Calculated properties

r2SCAN predicts that tetragonal Ge$_{2}$TaTi$_{2}$ in P4/mbm, no. 127 has a cell volume per atom of 16.0 Å³/atom.

HSE06 gives an In atom occupying a Hg lattice site (In$_\text{Hg}$) (site 2 of 2) in tetragonal Hg$_{3}$Se$_{4}$Sn in I$\bar{4}$2m, no. 121 (on 1 of 12 sublattice sites) a calculated widest band gap in the vicinity of the Fermi level of 0.752 eV and a calculated energy of the lowest unoccupied state relative to the highest occupied state of 0.000 eV.

r2SCAN predicts that a neutral Nb-on-Mo antisite (Nb$_\text{Mo}$) in tetragonal MoNb$_{2}$Si$_{2}$ in P4/mbm, no. 127 (supercell of 30 atoms) has a mean outward NN displacement Δr around the defect of 0.040 angstrom and a largest atomic shift in the host crystal of 0.041 angstrom.

HSE06 predicts that triclinic CuLaSrTe$_{3}$ in P$\bar{1}$, no. 2 has a calculated widest band gap in the vicinity of the Fermi level of 1.102 eV and a calculated energy of the lowest unoccupied state relative to the highest occupied state of 1.102 eV.

LAK predicts that orthorhombic InO$_{4}$W in Pmmm, no. 47 (remark: doubtful: it includes the strain energy of another functional's geometry) has a formation energy from the elements of -2.02 eV per atom.

v2-sregTM predicts that a neutral vacant As site (Vac$_\text{As}$) in tetragonal AsF$_{5}$Fr$_{2}$O in I4mm, no. 107 (supercell of 36 atoms) has a total magnetic moment per cell of 1 Bohr magnetons and a largest single-site spin moment (m$_{max}$) of 0.208 Bohr magnetons.

r2SCAN predicts that monoclinic Ir$_{5}$Mo in C2/m, no. 12 has a formation energy from the elements of -0.20 eV per atom.

PBEsol0 predicts that orthorhombic HgO$_{3}$Zn$_{2}$ in Fdd2, no. 43 (remark: doubtful) has a calculated widest band gap in the vicinity of the Fermi level of 1.440 eV.